{"compound": "GeTe2", "space_group": "I-42d", "method": "r2SCAN with spin-orbit coupling", "conduction-band-edge spin splitting calculated with r²SCAN [meV]": 19, "r2SCAN VBM valley splitting [meV]": 0.000}
{"compound": "Al31 As16 Bi2 Sb15", "space_group": "P1", "method": "r2SCAN with spin-orbit coupling", "conduction-band-edge spin splitting calculated with r²SCAN [meV]": 25, "r²SCAN linear spin-splitting constant α_CBM [eV Å]": 0.55, "proportion of Rashba-type spin texture at the CB edge calculated with r²SCAN [%]": 8, "uniaxial spin fraction at the CB edge (r2SCAN) [%]": 65, "r²SCAN-calculated overall uniaxial share of spin polarisation at the conduction band edge [%]": 65, "r2SCAN VBM valley splitting [meV]": 0.000}
{"compound": "Hg2Al4GeSiAs8", "space_group": "Pm", "method": "r2SCAN with spin-orbit coupling", "conduction-band-edge spin splitting calculated with r²SCAN [meV]": 0.000, "r²SCAN linear spin-splitting constant α_CBM [eV Å]": 0.11, "proportion of Rashba-type spin texture at the CB edge calculated with r²SCAN [%]": 66, "uniaxial spin fraction at the CB edge (r2SCAN) [%]": 78, "r²SCAN-calculated overall uniaxial share of spin polarisation at the conduction band edge [%]": 78, "r2SCAN VBM valley splitting [meV]": 0.000}